Within HSE, PbTi3O7 (P2_1/m) is found to have a median optical excitation energy of 7.491 eV.
Within GGA-PBEsol, ordered CuAl0.5Ga0.5Br4 (C2) is found to have a median optical excitation energy of 7.397 eV and a mixing enthalpy with respect to I-4 CuGaBr4 and I-4 CuAlBr4 of -0.067 meV/atom.
ordered Sn0.5Ge0.5SeTe (P1) was studied in revTPSS, where its median optical excitation energy equals 3.348 eV.
Within HSE, RbICl6 (R-3m) is found to have a median optical excitation energy of 5.554 eV.
Within LAK, pyrochlore Sc2Si2O7 is found to have a median optical excitation energy of 10.27 eV.
Within r²SCAN, pyrite-type SnO2 is found to have a median optical excitation energy of 8.994 eV.
Within GGA-PBEsol, YOBr (P4/nmm) is found to have a median optical excitation energy of 7.914 eV.
MgSbSe3 (R-3) was studied in SCAN+rVV10, where its median optical excitation energy equals 4.258 eV.
Zn2SbPI2 (Pm) was studied in PBE0, where its median optical excitation energy equals 5.712 eV.
Ca4H7F (P-43m) was studied in HSE06+BSE, where its median optical excitation energy equals 4.807 eV.
Within GGA-PBEsol, SrHfO3 (P4/mbm) is found to have a median optical excitation energy of 8.433 eV.
Within HSE, ordered Mg0.4Cd0.4Hg0.2S0.2Se0.8 (Pm) is found to have a median optical excitation energy of 6.247 eV.